Within rigid-ion Morse (force field), MgZnO2 in P-4m2 (+1% (100) biaxial strain) is found to have an energy difference ΔE with respect to the unstrained lattice of 1.528 meV/atom and an average in-plane stress (tensile positive) of 2.077 GPa.
Within PBEsol+SOC, rock-salt PbSe (-0.8% (001) biaxial strain) is found to have an energy difference ΔE with respect to the unstrained lattice of 1.791 meV/atom and an average in-plane stress (tensile positive) of -1.257 GPa.
C15 ZrZn2 (uniaxial strain ∥ [001]: -2%) was studied in PET-MAD-S 1.6 (machine-learned potential), where its energy difference ΔE with respect to the unstrained lattice equals 3.806 meV/atom and its σ_uniaxial (tensile > 0) equals -3.706 GPa.
zinc-blende GaAs in F-43m (+1.2% uniaxial strain along [110]) was studied in rSCAN, where its energy difference ΔE with respect to the unstrained lattice equals 1.221 meV/atom and its σ_uniaxial (tensile > 0) equals 1.429 GPa.
cubic CdF2 (+1.6% (001) biaxial strain) was studied in AM05, where its energy difference ΔE with respect to the unstrained lattice equals 4.376 meV/atom and its average in-plane stress (tensile positive) equals 2.927 GPa.
AuIn2 in Fm-3m (uniaxial strain ∥ [001]: -0.5%) was studied in SevenNet-0 (machine-learned potential), where its energy difference ΔE with respect to the unstrained lattice equals 0.052 meV/atom and its σ_uniaxial (tensile > 0) equals -0.132 GPa.
Within Stillinger-Weber (force field), GaN (-0.75% (0001) biaxial strain) is found to have an energy difference ΔE with respect to the unstrained lattice of 1.663 meV/atom and an average in-plane stress (tensile positive) of -3.113 GPa.
Within GFN1-xTB (tight binding), 2H-SiC (+1.6% (11-20) biaxial strain) is found to have an energy difference ΔE with respect to the unstrained lattice of 8.120 meV/atom and an average in-plane stress (tensile positive) of 7.067 GPa.
AlB2N2P in I-4m2 (-1.2% (001) biaxial strain) was studied in PET-MAD-S 1.6 (machine-learned potential), where its energy difference ΔE with respect to the unstrained lattice equals 3.213 meV/atom and its average in-plane stress (tensile positive) equals -4.636 GPa.
zinc-blende CdSe in F-43m (+0.8% (001) biaxial strain) was studied in PET-MAD-S 1.6 (machine-learned potential), where its energy difference ΔE with respect to the unstrained lattice equals 0.512 meV/atom and its average in-plane stress (tensile positive) equals 0.343 GPa.
Within CHGNet 0.3.0 (machine-learned potential), rutile GeO2 in P42/mnm (-3.6% biaxial strain in (001), no Poisson relaxation) is found to have an energy difference ΔE with respect to the unstrained lattice of 36.33 meV/atom and an average in-plane stress (tensile positive) of -17.87 GPa.
Within PET-OMAD-S (machine-learned potential), rhombohedral NaN3 (uniaxial strain ∥ [0001]: +2%) is found to have an energy difference ΔE with respect to the unstrained lattice of 1.271 meV/atom and a σ_uniaxial (tensile > 0) of 1.406 GPa.
Within PET-OMat-S (machine-learned potential), CaF2 in Fm-3m (-1.5% (001) biaxial strain) is found to have an energy difference ΔE with respect to the unstrained lattice of 3.520 meV/atom and an average in-plane stress (tensile positive) of -2.731 GPa.
Within optB88-vdW, tetragonal PbTiO3 in P4mm (+0.8% biaxial strain in the (001) plane) is found to have an energy difference ΔE with respect to the unstrained lattice of 0.766 meV/atom and an average in-plane stress (tensile positive) of 1.417 GPa.
MoPt in Pmma (+2.25% biaxial strain in the (010) plane, other dimensions held) was studied in MEAM (force field), where its energy difference ΔE with respect to the unstrained lattice equals 25.15 meV/atom and its average in-plane stress (tensile positive) equals 11.16 GPa.
Within GFN1-xTB (tight binding), CuAu-type InGaP2 (+3% biaxial strain in (001), no Poisson relaxation) is found to have an energy difference ΔE with respect to the unstrained lattice of 19.87 meV/atom and an average in-plane stress (tensile positive) of 4.109 GPa.
Within PET-OMAD-S (machine-learned potential), rock-salt TiC in Fm-3m (+1.6% (110) biaxial strain) is found to have an energy difference ΔE with respect to the unstrained lattice of 7.931 meV/atom and an average in-plane stress (tensile positive) of 7.846 GPa.
MgZnSSe in P3m1 (-1.5% (0001) biaxial strain) was studied in LDA, where its energy difference ΔE with respect to the unstrained lattice equals 3.679 meV/atom and its average in-plane stress (tensile positive) equals -1.789 GPa.
CaC2 in I4/mmm (+2.4% (100) biaxial strain) was studied in PBEsol, where its energy difference ΔE with respect to the unstrained lattice equals 8.803 meV/atom and its average in-plane stress (tensile positive) equals 3.881 GPa.
tetragonal PtS (uniaxial strain ∥ [001]: -1.5%) was studied in PBEsol, where its energy difference ΔE with respect to the unstrained lattice equals 2.430 meV/atom and its σ_uniaxial (tensile > 0) equals -2.823 GPa.
Within PBEsol, KF in Fm-3m (+2% (001) biaxial strain) is found to have an energy difference ΔE with respect to the unstrained lattice of 2.661 meV/atom and an average in-plane stress (tensile positive) of 1.383 GPa.
Within PET-OMat-S+D3(BJ) (machine-learned potential), BeZn2S3 in P3m1 (+3% biaxial strain in (10-10), no Poisson relaxation) is found to have an energy difference ΔE with respect to the unstrained lattice of 18.46 meV/atom and an average in-plane stress (tensile positive) of 5.261 GPa.
Pt (+2.4% biaxial strain in (001), no Poisson relaxation) was studied in EAM (force field), where its energy difference ΔE with respect to the unstrained lattice equals 28.95 meV/atom and its average in-plane stress (tensile positive) equals 11.74 GPa.
Within PET-OMAD-S (machine-learned potential), MgO (-1.2% (001) biaxial strain) is found to have an energy difference ΔE with respect to the unstrained lattice of 2.935 meV/atom and an average in-plane stress (tensile positive) of -4.277 GPa.
fluorite-type SrCl2 (+1% (001) biaxial strain) was studied in PBEsol, where its energy difference ΔE with respect to the unstrained lattice equals 0.660 meV/atom and its average in-plane stress (tensile positive) equals 0.806 GPa.
C in R-3m (-3% biaxial strain in (0001), no Poisson relaxation) was studied in rev-vdW-DF2, where its energy difference ΔE with respect to the unstrained lattice equals 67.76 meV/atom and its average in-plane stress (tensile positive) equals -42.11 GPa.
Within PET-OMat-S (machine-learned potential), L12 TaCo3 in Pm-3m (+2% uniaxial strain along [001]) is found to have an energy difference ΔE with respect to the unstrained lattice of 2.877 meV/atom and a σ_uniaxial (tensile > 0) of 3.872 GPa.
Within PET-OMat-S (machine-learned potential), GaBAs2 in R3m (+3% [0001] uniaxial strain, lateral dimensions fixed) is found to have an energy difference ΔE with respect to the unstrained lattice of 9.449 meV/atom and a σ_uniaxial (tensile > 0) of 5.251 GPa.
Within PET-OMat-S (machine-learned potential), Au in Fm-3m (-1% biaxial strain in the (001) plane) is found to have an energy difference ΔE with respect to the unstrained lattice of 0.249 meV/atom and an average in-plane stress (tensile positive) of -0.237 GPa.
otavite (CdCO3) (uniaxial strain ∥ [0001]: +0.75%) was studied in optB88-vdW, where its energy difference ΔE with respect to the unstrained lattice equals 0.109 meV/atom and its σ_uniaxial (tensile > 0) equals 0.386 GPa.
Within PET-OMat-S (machine-learned potential), β-LiAl in Fd-3m (+2% (001) biaxial strain) is found to have an energy difference ΔE with respect to the unstrained lattice of 2.462 meV/atom and an average in-plane stress (tensile positive) of 1.261 GPa.
Within PET-OMAD-S (machine-learned potential), Cs2TiCl6 in Fm-3m (-0.8% (001) biaxial strain) is found to have an energy difference ΔE with respect to the unstrained lattice of 0.229 meV/atom and an average in-plane stress (tensile positive) of -0.154 GPa.